Computed values

Formula	Symmetry	Functional	Remark	Debye temperature derived from elastic moduli [K]
CaAl₂ZrO₆	R3	DFT-PBEsol	-	697.8
Hf₃MoC₄	Cmmm	DFT-PBEsol	-	592.1
Al₆PAs₅	C222	PET-OMAD-S (machine-learned potential)	-	381.8
Lu6As2PSb3	C2/m	DFT-r2SCAN	-	275.5
ordered Ga₀.₇₅Al₀.₂₅As₀.₂₅Sb₀.₇₅	P3m1	DFT (LDA)	-	281.0
Al₂InSe₂S₂	Cm	PET-OMat-S (machine-learned potential)	-	309.3
Ru₅Pt₃	Amm2	DFT-PBEsol	-	392.1
Ti₂WPd	P4/mmm	DFT-HSE06	-	322.4
ordered ZnS₀.₆Se₀.₂Te₀.₂	Imm2	DFT-PBEsol	-	299.0
Li₂ZnSiS₄	Pmn2₁	DFT-PBEsol	-	343.4
ordered Zn₀.₅Cd₀.₅Al₂O₄	C2/m	MACE-MPA-0 (machine-learned potential)	-	645.3
ordered Sr₀.₅Ca₀.₅AgAuSi₂	C222	DFT-PBEsol	-	308.0
Ir₂CdAl	P4/mmm	HSE03	-	349.0
VTaO4	F222	PET-OMat-S (machine-learned potential)	not the ground state	439.4
Mg₃Cd₂ZnSe₆	P4̄m2	DFT-PBEsol	-	217.2
ordered MgS₀.₅Se₀.₂₅Te₀.₂₅	R3m	DFT-PBEsol	-	254.5